r²SCAN+rVV10 run on monoclinic Gd2O3 [C2/m] finished: ρ = 8.41 g/cm^3, signed distance to the hull of all other phases (positive above) = 8 meV atom⁻¹, E_coh = 7.18 eV atom⁻¹; vs measured: density = 8.298 g/cm³ (monoclinic)
r2SCAN run on Ti₂MoCu [No. 225] finished: bulk modulus B = 166 GPa
PBEsol run on Sm₃SbO₇ [No. 63] finished: atomic volume = 13.9 Å3/atom
r2SCAN run on NiIrSi [No. 216], (331) slab, NSP calculation finished: surface energy per unit area = 2.27 J/m²
r2SCAN run on Fe7Co24Sb [Pm-3m] finished: shear modulus of elasticity = 67 GPa, elastic modulus = 180 GPa
HSEsol run on brownmillerite Sr₂In₂O₅ [No. 46] finished: theoretical E_gap = 2.32 eV
r2SCAN run on Nb₆Mo₅Os [No. 71] finished: total magnetic moment per atom = 0.00 μB/atom
r2SCAN run on Sc₃Fe₂Si₃ [No. 63], (130) slab, NSP calculation finished: work function Φ = 3.92 eV